With HSE, we obtain for DySbOS2 [Pmn21, #31] (remark: 4f levels left out) a theoretical E_g of 0.46 eV.
With HSE06 with spin-orbit coupling, we obtain for TlPt2S3 [P-3m1, #164] a theoretical E_g of 1.12 eV.
Calculations on caesium metaarsenite [C2/c, #15] with HSE yield a theoretical E_g of 3.91 eV.
Calculations on Na2Tl2SiTe4 [C2/c, #15] with r²SCAN+rVV10 yield a theoretical E_g of 1.28 eV.
With GW (G₀W₀@r²SCAN), we obtain for Na3Sc(BO3)2 [Pnnm, #58] a theoretical E_g of 5.97 eV.
With r²SCAN, we obtain for KLi2P2 [I4/mmm, #139] a theoretical E_g of 0.00 eV.
Calculations on rubidium hydroselenide [R3m, #160] with DD-r²SCANH with spin-orbit coupling yield a theoretical E_g of 5.04 eV.
Calculations on LiCuHfS3 [Cmc21, #36] with r²SCAN yield a theoretical E_g of 0.83 eV.
Calculations on NaMg2Se2Cl [Cmc21] with HSE yield a theoretical E_g of 3.52 eV.
Calculations on Sm3SbO7 [Amm2, #38] with r²SCANh (remark: 4f levels left out) yield a theoretical E_g of 4.75 eV.
Calculations on lead chloroiodide [R-3m, #166] with HSE yield a theoretical E_g of 3.21 eV.
Calculations on cuprous hydride [P63mc, #186] with HSE yield a theoretical E_g of 1.50 eV.
Calculations on Ba3Ni4P4H2 [I4/mmm, #139] with r²SCAN yield a theoretical E_g of 0.00 eV.
With HSE, we obtain for LiC2O2 [C2/m, #12] a theoretical E_g of 3.70 eV.
With r²SCAN+U, we obtain for Li6CoF8 [Fm-3m] a theoretical E_g of 3.86 eV.
With HSE06 with spin-orbit coupling, we obtain for SnGeSe3 [Cmc21] a theoretical E_g of 1.63 eV.